Simulation summary

| crystal | symmetry | system | method | remark | result |
|---|---|---|---|---|---|
| K$_3$Ca$_2$BiO$_6$ | C2/m, monoclinic | - | r2SCAN meta-GGA | - | lattice contribution to the thermal conductivity along a at room temperature (Boltzmann transport, r2SCAN functional) 5.12 W/mK; lattice thermal conductivity along the b axis at room temperature (BTE, r2SCAN) 4.43 W/mK; c-axis phonon thermal conductivity κ$_{ph}$ at room temperature (Boltzmann transport equation, r²SCAN meta-GGA) 4.14 W/mK; phonon mean free path at which the normalized cumulative κ$_L$ reaches 0.5 (BTE with r2SCAN, T = 300 K) 34.9 nm; lattice contribution to the thermal conductivity at room temperature (directional average, single isotope per element, r2SCAN + BTE) 4.53 W/mK; r2SCAN BTE 4ph share of heat-carrying phonon scattering at room temperature 8.1 % |
| PbTeO3 | P41 | - | r2SCAN's bands fitted to HSE06's (with spin-orbit coupling) | - | energy gap E$_g$ of the band structure used, at the HSE06+SOC level 3.53 eV |
| cotunnite-type CaF$_2$ | - | - | r2SCAN meta-GGA | - | maximum directional lattice thermal conductivity at room temperature from the Boltzmann transport equation with r2SCAN 2.92 W/mK |
| Re$_2$Tc | R-3m, rhombohedral | - | r2SCAN meta-GGA | - | rigidity modulus 165 GPa; elastic modulus 432 GPa |
| In$_7$Te$_{10}$(11-20) surface | R32, rhombohedral | - | r2SCAN+rVV10 | - | specific surface energy 0.30 J m⁻² |
| InAl$_2$N$_3$ | Cmc2$_1$, orthorhombic | - | r2SCAN, averaged at 300 K, over all directions | - | average hole effective mass 1.61 m0 |
| ZnCN2 | P42/mmc | - | HSE06 hybrid DFT | - | calculated minimum direct band gap 4.07 eV; calculated density 2.23 g/cc; decomposition energy ΔE$_d$ (compound minus competing phases) 55 meV atom⁻¹ |
| Cu$_2$CdGeTe$_3$Se(100) surface | Cm, monoclinic | - | r2SCAN meta-GGA | may be polar | specific surface energy 0.40 J m⁻² |
| CaHgIn$_2$ | I4/mmm, tetragonal | - | r2SCAN meta-GGA | - | rigidity modulus 20 GPa; elastic modulus 52 GPa |
| TlIn$_5$S$_7$ | P2$_1$/m, monoclinic | - | HSE06 hybrid DFT | - | calculated minimum direct band gap 1.23 eV |
| pyrochlore Cd$_2$Nb$_2$O$_7$(111) surface | - | - | r2SCAN meta-GGA | - | specific surface energy 1.19 J m⁻² |
| MgHgSi$_2$P$_4$(101) surface | I-4, tetragonal | - | r2SCAN meta-GGA | may be polar | specific surface energy 0.96 J m⁻² |
| xenotime-type ScAsO$_4$ | - | - | G0W0@r2SCAN (with r2SCAN's spin-orbit coupling added) | - | calculated E$_g$^dir (G0W0+SOC) 6.86 eV; calculated offset of the smallest direct gap above the band gap in G0W0 with SOC 0.00 eV |
| Ag$_2$MgGeS$_4$ | I-4, tetragonal | bands: hse06, direction: fastest, kelvin: 300, field: 100, length: 50, mass: 0.24, screening: 0.07 | ensemble Monte Carlo (on r2SCAN's valleys corrected by HSE06, with an input set by hand) | with an input chosen by hand | peak electron drift velocity 1.49 10⁷ cm/s; electric field to reach 90% of the maximum electron drift velocity 75 kV/cm; field strength at which the electron drift velocity v$_d$ peaks 100 kV/cm; (v$_{peak}$ − v$_d$(2E_peak))/v$_{peak}$ for electrons 27 %; electron drift velocity v$_d$ at E = 100 kV/cm 1.49 10⁷ cm/s; average electron energy at 100 kV/cm 0.220 eV |
| MgBe$_2$As$_2$ | P-3m1, trigonal | - | r2SCAN+rVV10 | - | magnetic moment per atom 0.00 μB per atom |
| ZrGe(211) surface | Pm-3m, cubic | - | r2SCAN meta-GGA | - | electron work function 3.92 eV |
| Zr$_5$Bi | Cmmm, orthorhombic | - | r2SCAN meta-GGA | - | rigidity modulus 30 GPa; elastic modulus 83 GPa |
| DySF | P4/nmm, tetragonal | - | r2SCAN+rVV10 | - | bulk elastic modulus 123 GPa |
| Hg5Pb | Pmmn | (032) surface | r2SCAN+rVV10 | - | electron work function 4.26 eV |
| La$_3$AlTe$_6$(110) surface | Cmc2$_1$, orthorhombic | - | r2SCAN+rVV10 | - | ionization potential (IP) 4.58 eV |
| B1 YAs | - | - | Meep, on r2SCAN | - | WGP ER (λ = 193 nm) 21.5 dB; wire grid polarizer transmission (193 nm) 29 % |
| Al$_2$Mo$_3$O$_{12}$ | Pbcn, orthorhombic | - | r2SCAN meta-GGA | - | calculated density 3.42 g/cc; decomposition energy ΔE$_d$ (compound minus competing phases) -28 meV atom⁻¹; cohesive energy E$_c$ 5.88 eV/atom |
| NaV$_3$O$_8$ | P2$_1$/m, monoclinic | - | r2SCAN+rVV10 | - | E$_f$ -2.53 eV/atom |
| BaCaFeN$_2$ | C2/m, monoclinic | - | Boltzmann equation in r2SCAN | - | off-diagonal share of κ$_{lat}$ at room temperature with the r2SCAN meta-GGA 1.91 %; mean fractional phonon linewidth ⟨Γ/ω⟩ at room temperature from r²SCAN 1.9 % |
| NiIr$_3$ | I4/mmm, tetragonal | - | r2SCAN meta-GGA | - | volume 13.4 Å³ per atom |
| CaBi$_2$Te$_4$ | R-3m, rhombohedral | - | HSE06 hybrid DFT | - | calculated minimum direct band gap 1.61 eV; calculated density 6.39 g/cc; decomposition energy ΔE$_d$ (compound minus competing phases) 23 meV atom⁻¹ |
| AlB2 | P6/mmm | - | r2SCAN meta-GGA | - | signed spin polarisation of the current (majority +, minority −) 0.00 %; ω$_p$,min over all directions 8.41 eV; maximum directional plasma frequency ω$_p$,max 10.52 eV; bulk resistivity times mean free path, ρ$_{0λ}$ 9.2 10⁻¹⁶ Ω m²; resistivity times electron mean free path along the axis where the product is smallest 6.7 10⁻¹⁶ Ω m²; (ρλ)_max (worst axis) 11.2 10⁻¹⁶ Ω m² |
| Sc5Si3 | P63/mcm | - | r2SCAN meta-GGA | - | bulk elastic modulus 92 GPa |
| Li$_2$MnSiS$_4$ | I-4, tetragonal | - | r2SCAN, for one domain at 0 K | - | absolute value of the piezoelectric charge constant d$_{33}$ along the c axis 0.0 pC/N |
| SrZn2O3 | Immm | - | PBEsol, with HSE06's band energies | - | percentage of n-type resistivity due to acoustic-phonon scattering, rounded to the nearest 5% 0.00 %; electron momentum relaxation time 23 fs; best-axis electron mobility from a full-matrix-element calculation 130 cm2/V·s; thermopower magnitude at an electron density of 10¹⁸ cm⁻³ from the same model 300 μV K⁻¹; conduction-band density-of-states mass from the HSE06 band structure 0.31 m0; weighted electron mobility μ(m*$_{DOS}$/m$_e$)^(3/2) 22 cm2/V·s |
| Sr3SbBO3 | P63/mmc | - | strained cells' levels (r2SCAN, without spin-orbit coupling) | - | deformation potential E$_{def}$ of the valence band 3.0 eV |
| Sc$_3$PtAl$_3$Si$_2$ | P-62m, hexagonal | - | r2SCAN meta-GGA | - | volume 17.1 Å³ per atom |